Computed values

| formula | space group | functional | result |
|---|---|---|---|
| MgNiGa<sub>5</sub> | P4/mmm, no. 123 | r2SCAN meta-GGA | 11 component of the elastic stiffness tensor in Voigt notation 133 GPa; 12 component of the elastic stiffness tensor in Voigt notation 42.8 GPa; 13 component of the elastic stiffness tensor in Voigt notation 63.3 GPa; 33 component of the elastic stiffness tensor in Voigt notation 114 GPa; 44 component of the elastic stiffness tensor in Voigt notation 12.8 GPa; 66 component of the elastic stiffness tensor in Voigt notation 15.0 GPa |
| C<sub>6</sub>H<sub>4</sub>CoN<sub>4</sub>O<sub>2</sub> | P2<sub>1</sub>2<sub>1</sub>2<sub>1</sub>, no. 19 | r2SCAN+rVV10 | 11 component of the elastic stiffness tensor in Voigt notation 19.5 GPa; 12 component of the elastic stiffness tensor in Voigt notation 13.5 GPa; 13 component of the elastic stiffness tensor in Voigt notation 11.6 GPa; 22 component of the elastic stiffness tensor in Voigt notation 13.2 GPa; 23 component of the elastic stiffness tensor in Voigt notation 13.0 GPa; 33 component of the elastic stiffness tensor in Voigt notation 94.1 GPa |